First-principles data

TiCo4Al3 (P4/mmm), -1.2% biaxial strain in the (110) plane
functional: PET-OMat-S (machine-learned potential)
strain energy: 3.487 meV atom⁻¹
mean in-plane stress σ$_∥$ (positive = tensile): -3.991 GPa

rhombohedral ordered AlP$_{0.2}$As$_{0.8}$ (R$\bar{3}$m), +3.6% uniaxial strain along [0001], other dimensions held
functional: GFN1-xTB (tight binding)
strain energy: 7.739 meV atom⁻¹
uniaxial stress σ (positive in tension): 3.831 GPa

MnAl12 (Im-3), -0.75% uniaxial strain along [111]
functional: MACE-MPA-0 (machine-learned potential)
strain energy: 0.341 meV atom⁻¹
uniaxial stress σ (positive in tension): -0.934 GPa

trigonal Rb$_2$LiCrI$_6$ (P$\bar{3}$m1), -2.25% biaxial strain in the (0001) plane, other dimensions held
functional: MACE-MPA-0 (machine-learned potential)
strain energy: 3.145 meV atom⁻¹
mean in-plane stress σ$_∥$ (positive = tensile): -0.598 GPa

beta-InSe (P63/mmc), +2.4% shear strain between [1-100] and [11-20]
functional: rev-vdW-DF2
strain energy: 1.124 meV atom⁻¹
shear stress σ$_s$: 0.501 GPa

4H-zinc(II) sulfide, +1% uniaxial strain along [0001]
functional: PBEsol
strain energy: 0.661 meV atom⁻¹
uniaxial stress σ (positive in tension): 1.216 GPa

Cu4Zn2SiGeSe6Te2 (Pm), +1.8% shear strain between [010] and [100]
functional: PET-MAD-S 1.6 (machine-learned potential)
strain energy: 0.717 meV atom⁻¹
shear stress σ$_s$: 0.567 GPa

tetragonal Na$_2$SiMoN$_4$ (I$\bar{4}$), +1.5% biaxial strain in the (001) plane
functional: PBEsol
strain energy: 2.013 meV atom⁻¹
mean in-plane stress σ$_∥$ (positive = tensile): 1.577 GPa